formula	symmetry	theory	result
PbMgSn2Cl8	P2/m	r²SCAN+rVV10	mean Bader basin volume (Pb) 24.6 Å³; mean Bader basin volume (Mg) 5.7 Å³; mean Bader basin volume (Sn) 22.2 Å³; mean Bader basin volume (Cl) 32.3 Å³
Zr3RuB7	Cmcm	r²SCAN	mean Bader basin volume (Zr) 12.5 Å³; mean Bader basin volume (Ru) 13.1 Å³; mean Bader basin volume (B) 9.1 Å³
TiTa6Ru2	C2/m	r²SCAN	mean Bader basin volume (Ti) 10.3 Å³; mean Bader basin volume (Ta) 16.6 Å³; mean Bader basin volume (Ru) 20.2 Å³
Cs2RaP2O6	R-3m	r²SCAN	mean Bader basin volume (Cs) 35.3 Å³; mean Bader basin volume (Ra) 28.8 Å³; mean Bader basin volume (P) 5.5 Å³; mean Bader basin volume (O) 18.3 Å³
MgIn5	Cmmm	r²SCAN	mean Bader basin volume (Mg) 8.9 Å³; mean Bader basin volume (In) 28.2 Å³
CdCoPu2O8	Cmmm	r²SCAN+U	mean Bader basin volume (Cd) 13.8 Å³; mean Bader basin volume (Co) 9.4 Å³; mean Bader basin volume (Pu) 14.3 Å³; mean Bader basin volume (O) 13.1 Å³
MoTe2	C2/m	r²SCAN+rVV10	mean Bader basin volume (Mo) 15.4 Å³; mean Bader basin volume (Te) 31.6 Å³
RhZn2	Fddd	r²SCAN	mean Bader basin volume (Rh) 17.3 Å³; mean Bader basin volume (Zn) 11.7 Å³
SrCa7Mn6Cr2O23	P1	r²SCAN+U	mean Bader basin volume (Sr) 15.2 Å³; mean Bader basin volume (Ca) 11.2 Å³; mean Bader basin volume (Mn) 7.2 Å³; mean Bader basin volume (Cr) 7.2 Å³; mean Bader basin volume (O) 12.0 Å³
Ba2Ca2Bi2S	I4/mmm	r²SCAN+rVV10	mean Bader basin volume (Ba) 32.8 Å³; mean Bader basin volume (Ca) 14.9 Å³; mean Bader basin volume (Bi) 63.4 Å³; mean Bader basin volume (S) 29.6 Å³
Rb5ErHfMo6O24	R-3c	r²SCAN	mean Bader basin volume (Rb) 26.2 Å³; mean Bader basin volume (Er) 12.9 Å³; mean Bader basin volume (Hf) 10.0 Å³; mean Bader basin volume (Mo) 11.0 Å³; mean Bader basin volume (O) 17.6 Å³
Y5IrAu2	Pbam	r²SCAN	mean Bader basin volume (Y) 17.4 Å³; mean Bader basin volume (Ir) 39.8 Å³; mean Bader basin volume (Au) 37.7 Å³
CrCoRh4Ga2	P4/mmm	r²SCAN	mean Bader basin volume (Cr) 9.5 Å³; mean Bader basin volume (Co) 10.4 Å³; mean Bader basin volume (Rh) 16.2 Å³; mean Bader basin volume (Ga) 10.9 Å³
GdRuB2	Pnma	r²SCAN	mean Bader basin volume (Gd) 15.1 Å³; mean Bader basin volume (Ru) 16.9 Å³; mean Bader basin volume (B) 9.2 Å³
Ac3Os2O10	C2/m	r²SCAN	mean Bader basin volume (Ac) 20.6 Å³; mean Bader basin volume (Os) 10.0 Å³; mean Bader basin volume (O) 12.9 Å³
Sr2Au4ZnSi3	P-4m2	r²SCAN	mean Bader basin volume (Sr) 17.9 Å³; mean Bader basin volume (Au) 25.1 Å³; mean Bader basin volume (Zn) 14.5 Å³; mean Bader basin volume (Si) 16.7 Å³
CuNi2S4	Cmmm	r²SCAN	mean Bader basin volume (Cu) 12.9 Å³; mean Bader basin volume (Ni) 9.4 Å³; mean Bader basin volume (S) 19.3 Å³
Sr8Bi5Se	I-4	r²SCAN+rVV10	mean Bader basin volume (Sr) 21.9 Å³; mean Bader basin volume (Bi) 56.1 Å³; mean Bader basin volume (Se) 44.9 Å³
Ca3Pa2ZrN6	C2/m	r²SCAN	mean Bader basin volume (Ca) 12.4 Å³; mean Bader basin volume (Pa) 17.0 Å³; mean Bader basin volume (Zr) 12.3 Å³; mean Bader basin volume (N) 15.4 Å³
Rh4AuAl5	P4/mmm	r²SCAN	mean Bader basin volume (Rh) 21.9 Å³; mean Bader basin volume (Au) 23.4 Å³; mean Bader basin volume (Al) 5.4 Å³
ScPd8Sb2	C2/m	r²SCAN	mean Bader basin volume (Sc) 10.1 Å³; mean Bader basin volume (Pd) 17.2 Å³; mean Bader basin volume (Sb) 17.8 Å³
Al3CrS6	R3	r²SCAN	mean Bader basin volume (Al) 4.6 Å³; mean Bader basin volume (Cr) 9.6 Å³; mean Bader basin volume (S) 25.6 Å³
Y3Ni2In4	P-6	r²SCAN	mean Bader basin volume (Y) 16.5 Å³; mean Bader basin volume (Ni) 20.2 Å³; mean Bader basin volume (In) 26.2 Å³
CrNbS5	P21/m	r²SCAN+rVV10	mean Bader basin volume (Cr) 9.3 Å³; mean Bader basin volume (Nb) 11.6 Å³; mean Bader basin volume (S) 22.1 Å³
NiRuPt14	Amm2	r²SCAN	mean Bader basin volume (Ni) 10.1 Å³; mean Bader basin volume (Ru) 13.4 Å³; mean Bader basin volume (Pt) 15.5 Å³
KNa2NiO2	I4/mmm	r²SCAN	mean Bader basin volume (K) 20.6 Å³; mean Bader basin volume (Na) 8.8 Å³; mean Bader basin volume (Ni) 23.2 Å³; mean Bader basin volume (O) 17.8 Å³
Y2AgZn3Ga4	P-4m2	r²SCAN	mean Bader basin volume (Y) 16.8 Å³; mean Bader basin volume (Ag) 20.9 Å³; mean Bader basin volume (Zn) 17.2 Å³; mean Bader basin volume (Ga) 19.3 Å³
Sr3RhZn2	Pnma	r²SCAN	mean Bader basin volume (Sr) 24.2 Å³; mean Bader basin volume (Rh) 32.9 Å³; mean Bader basin volume (Zn) 37.7 Å³
FrZnBr3	C2/m	r²SCAN+rVV10	mean Bader basin volume (Fr) 43.1 Å³; mean Bader basin volume (Zn) 13.7 Å³; mean Bader basin volume (Br) 40.0 Å³
V4SiC2As	P-6m2	r²SCAN	mean Bader basin volume (V) 8.7 Å³; mean Bader basin volume (Si) 17.4 Å³; mean Bader basin volume (C) 10.9 Å³; mean Bader basin volume (As) 18.0 Å³
Mn3FeSe6	R3	r²SCAN	mean Bader basin volume (Mn) 11.2 Å³; mean Bader basin volume (Fe) 11.2 Å³; mean Bader basin volume (Se) 26.9 Å³
YPO4	P21/c	r²SCAN	mean Bader basin volume (Y) 12.2 Å³; mean Bader basin volume (P) 2.7 Å³; mean Bader basin volume (O) 13.3 Å³